First-principles data

formula, symmetry, case, method, result
rhombohedral Rh3IrCaSr, No. 160, ε_biax = +2% in the (11-20) plane, r2SCAN meta-GGA, c lattice constant 13.25 Å; mass per unit volume 9.268 g/cm^3; mean nearest-neighbour distance 2.828 Å; smallest first-neighbour distance of calcium 3.132 Å; longest Ca bond length in the first coordination shell 3.359 Å; out-of-plane strain normal to (11-20) -1.852 %
BiCrBr6, C2, -, PBEsol+DMFT, calculated electronic band gap 1.6 eV